Ag2TlInS4 [I-4] by LDA → E_mix (ref. AgInS2 and AgTlS2, both I-42d) 1.516 meV atom⁻¹